{"formula": "Co6NbMo", "sg": "P-6m2, hexagonal", "xc": "DFT-PBEsol", "theoretical density [g/cm^3]": 10.01, "mean distance to the closest neighbouring atom [Å]": 2.450, "a-axis lattice constant [Å]": 5.064, "lattice parameter c [Å]": 4.054, "average of the 12 shortest interatomic distances from the Mo site [Å]": 2.530}
{"formula": "LuScAlN3", "sg": "I4mm", "xc": "DFT-PBE", "theoretical density [g/cm^3]": 6.988, "mean distance to the closest neighbouring atom [Å]": 2.088, "a-axis lattice constant [Å]": 3.217, "lattice parameter c [Å]": 13.27, "average of the 6 shortest interatomic distances from the Lu site [Å]": 2.284}
{"formula": "Cd4Sn2Se3Te3", "sg": "P3m1, trigonal", "xc": "DFT-PBEsol", "theoretical density [g/cm^3]": 5.336, "mean distance to the closest neighbouring atom [Å]": 2.746, "a-axis lattice constant [Å]": 4.446, "lattice parameter c [Å]": 23.76, "average of the 4 shortest interatomic distances from the Sn site [Å]": 2.989}
{"formula": "antifluorite Be2C", "case": "biaxially strained by +1.6% in the (110) plane", "xc": "DFT-PBEsol", "theoretical density [g/cm^3]": 2.413, "mean distance to the closest neighbouring atom [Å]": 1.873, "d_min(Be–first shell) [Å]": 1.873, "longest Be–X distance (X = first-shell neighbor) [Å]": 1.900, "strain perpendicular to the (110) plane [%]": -0.330, "measured": "unstrained Be2C (Fm-3m): density = 2.42 g/cm³"}